With HSE06-D3(BJ)//r²SCAN+rVV10, we obtain for trimethylaluminium adsorbed on a full inhibitor layer of bis(dimethylamino)dimethylsilane (bound by SiMe2(NMe2)2 + H* → SiC4H12N* + C2H7N; 2.1 per nm²), less one molecule per cell, on amorphous SiO₂ film surface with an areal OH density of 4.1/nm² (1.45 nm² cell) (remark: not checked against measurements; one patch of a glass that a learned potential made; the reference layer relaxed to a lower form; the slab has a lower form) an E_ads of the molecule (negative = bound) of -1.16 eV.
With r²SCAN+rVV10, we obtain for the reaction Si-CH3 + H2O → Si-OH + CH4 of one molecule with one Si-CH3 bond in Si₂₇C₁₈O₄₅H₅₄ model of organosilicate glass (SiCOH) with a methyl-to-silicon ratio of 2:3 (at one 1.84 Å bond picked as typical, with the attacked Si bonded to 3 O and 1 C, and the leaving C to 3 H and 1 Si at angles of 110°, 111° and 111° to the bond, with the molecule beside it, before it reacts) (remark: the glass is a bond-switching model) a Bader atomic charge Q of the attacked silicon centre of 3.15 e, a leaving C Bader charge of -0.73 e, a Bader effective charge of the O atom originating from the molecule of -1.25 e and a Bader effective charge of the H atom that undergoes transfer of 0.63 e.
With HSE06 on r²SCAN geometries, we obtain for an O atom (bonded to 2 In and 1 Ga at 1.84 to 2.11 Å) in melt-quenched amorphous InGaZnO₄ (quench rate 3 K/ps) (defect-free, quenched sample 3) (remark: such values missed their lab check; a learned potential made the glass) a C_Q(¹⁷O) of 6.25 MHz.
Calculations on a C atom (bonded to 3 H and Si; one of 3 alike) of intact adsorbed SiMe3(NEt2) on bare Ru(0001) (coverage 0.99 per nm²) with r²SCAN ΔSCF on r²SCAN+rVV10 geometries (remark: its lab check passed, but had no case like this; the hole is probably overscreened in this small cell; a charge-transfer final state, so the main line may lie higher) yield a C 1s core-electron binding energy (CEBE) from E_F on a scale anchored to one measured line of 285.11 eV.
Calculations on P diffusion within the Σ5 symmetric tilt grain boundary with (310) boundary plane and [001] tilt axis in fcc Cu with DFT (r2SCAN) (remark: this method missed its lab check; may depend on the cell's width) yield a [13̄0] diffusion activation energy, migration plus any defect formation of 1.45 eV, an activation energy in the easiest direction minus the bulk value of -0.87 eV and an activation energy in the easiest direction minus the bulk value, plus the segregation energy of -1.64 eV.
With optB88-vdW//rev-vdW-DF2, we obtain for CH₃F(ads) → CH₃(ads) + F(ads) on Ni-terminated δ-Ni₂Si(100) (axes b < a < c) (remark: not checked against measurements) a reaction energy for separately adsorbed reactants and products of -1.27 eV.
With transition-state theory on RPBE//r²SCAN+rVV10, we obtain for the reaction H* + H* → H2(g) (recombinative desorption) at the two atoms of the upper terrace's last dimer (Si-H and Si-H) on H-covered Si(001)-2×1 with rebonded SB steps (4.73 nm² cell) (remark: r2SCAN+rVV10 missed its lab check on barriers; a bare dimer is flat rather than buckled in some state) a base-10 logarithm of the barrier-crossing rate constant in s⁻¹ at 400 °C of -4.4, a base-10 logarithm of the barrier-crossing rate constant in s⁻¹ at 600 °C of -0.2, a base-10 logarithm of the barrier-crossing rate constant in s⁻¹ at 800 °C of 2.3 and a base-10 logarithm of the barrier-crossing rate constant in s⁻¹ at 1000 °C of 4.1.
With rev-vdW-DF2//r²SCAN+rVV10, we obtain for the reaction [C4H10O3P]H* + HfI4 → [C4H10O3P]HfI3* + HI at a full inhibitor layer of butylphosphonic acid (bound by BuPO3H2 + OH* → PC4H10O3* + H2O; 3.3 per nm²) on amorphous HfO₂ film surface with an areal OH density of 6.7/nm² (1.19 nm² cell) (remark: not checked against measurements; one patch of a glass that a learned potential made) a reaction energy to the adsorbed products, relative to the separated reactants of -0.48 eV and an overall reaction energy, separated reactants to separated products of -0.05 eV.
With rev-vdW-DF2, we obtain for bond scission in adsorbed AlH(N(CH₃)₂) yielding the adsorbates AlH and N(CH₃)₂ on the W(110) facet a stretched Al-N bond length in the TS geometry (bond breaking) of 2.94 Å, an absolute value of the transition-state imaginary frequency, frozen slab of 123 1/cm, a net adsorbate charge at the transition state from Bader analysis of -0.14 e and a ZPE(TS) − ZPE(reactant state) of -0.06 eV.
With ωB97M-V//ωB97X-D3(BJ), we obtain for the gas-phase dissociative ionization e⁻ + InMe(NEt2) → InMe + NEt2⁺ (rearranged) + 2 e⁻ (remark: not checked against measurements) a 0 K thermochemical limit for the reaction of 6.11 eV.
With ωB97M-V//ωB97X-D3(BJ), we obtain for the gas-phase ion-pair formation e⁻ + Zn(nPr) → Zn⁺ + nPr⁻ + e⁻ (remark: not checked against measurements) a 0 K thermochemical limit for the reaction of 9.96 eV.
With B2GP-PLYP-D3(BJ)//ωB97X-D3(BJ), we obtain for the gas-phase dissociative ionization e⁻ + Ge(OEt)4 → Ge(OEt)3⁺ + OEt + 2 e⁻ (remark: not checked against measurements; a structure keeps a stray imaginary mode) a 0 K thermochemical limit for the reaction of 10.61 eV.